DFT results

spinel ZnGa2O4 [Fd-3m], +1.5% biaxial strain in the (001) plane
functional: HSE06
remark: doubtful
hole mass (harmonic mean over directions): 1.502 m_e

RbTlSc₂S₄ [P6̄m2]
functional: GAM
volume: 24.8 Å³ per atom

ZrIrCuAl [P4̄3m]
functional: PET-OMat-S (machine-learned potential)
shear modulus (Hill average): 35.88 GPa
Young's modulus (Hill average): 99.57 GPa
highest zone-centre vibration of the computed cell: 297.8 cm⁻¹
energy relative to the F-43m order: 33.63 meV/atom
Poisson's ratio (Hill average): 0.388
longitudinal speed of sound in a polycrystal: 4.471 km/s

MoCo₄Al₅ [P4/mmm], biaxially strained by -2.4% in the (001) plane
functional: r²SCAN
density of states within about 0.2 eV of the Fermi level: 0.457 states/eV per atom
mean in-plane stress, positive in tension: -4.327 GPa

AgTiSnS4 [Imma]
functional: v2-sregTM
computed band gap: 0.00 eV

VMn₂Si [P4/mmm], under biaxial strain of +3% in the (001) plane, other dimensions fixed
functional: PBEsol+DMFT
largest lasting moment of a d shell in the paramagnet: 0.485 μB
largest instantaneous moment of a d shell: 1.947 μB
mass enhancement of the quasiparticles: 1.579

CaFeNiSi₂ [I4̄m2], biaxially strained by -3% in the (001) plane
functional: HSE06
computed band gap: 0.00 eV

Nb4Ir4Ga2BiSb [I-4], +2.25% shear strain between [110] and [001]
functional: r2SCANh+SOC
computed band gap: 1.14 eV